Simulation summary

With DFT-r2SCAN, we obtain for Ga$_2$IrGe (No. 63) a bulk modulus B of 130 GPa.
Calculations on Hg$_3$Bi$_2$S$_2$Cl$_8$ (No. 12) with r²SCAN+rVV10 yield a bulk modulus B of 33 GPa.
Calculations on Al$_5$Ga$_4$ (No. 65) with DFT-r2SCAN yield a bulk modulus B of 74 GPa.
With r²SCAN+rVV10, we obtain for C$_{16}$H$_{28}$Co$_2$N$_2$O$_{22}$P$_4$ (No. 2) a bulk modulus B of 27 GPa.
Calculations on AgSb$_2$Te$_3$ (No. 71) with r²SCAN+rVV10 yield a bulk modulus B of 55 GPa.
With DFT-r2SCAN, we obtain for CdSO4·H2O (P2_1/c) a bulk modulus B of 41 GPa.
Calculations on AlNi$_5$Fe$_2$ (No. 139) with DFT-r2SCAN yield a bulk modulus B of 193 GPa.
With DFT-r2SCAN, we obtain for Al$_3$Ni$_2$Th (No. 191) a bulk modulus B of 132 GPa.
Calculations on Tl5Nb2S4Br9 (Immm) with r²SCAN+rVV10 yield a bulk modulus B of 24 GPa.
Calculations on yttrium orthoaluminate (YAlO$_3$) (No. 74) with DFT-r2SCAN yield a bulk modulus B of 207 GPa. In experiments on YAlO3 (Pnma), the bulk modulus is 192 GPa.
With r²SCAN+rVV10, we obtain for SnGa$_2$CdAs$_4$ (No. 121) a bulk modulus B of 65 GPa.
Calculations on La2IrO5 (I4/m) with DFT-r2SCAN yield a bulk modulus B of 135 GPa.
Calculations on In$_2$Ti$_4$Hf$_2$N (No. 139) with DFT-r2SCAN yield a bulk modulus B of 123 GPa.
Calculations on Bi$_2$HfBa (No. 166) with r²SCAN+rVV10 yield a bulk modulus B of 51 GPa.
Calculations on Au$_2$Mg$_2$La$_3$Si$_4$ (No. 71) with DFT-r2SCAN yield a bulk modulus B of 83 GPa.
With DFT-r2SCAN, we obtain for AlNb$_5$ (No. 65) a bulk modulus B of 167 GPa.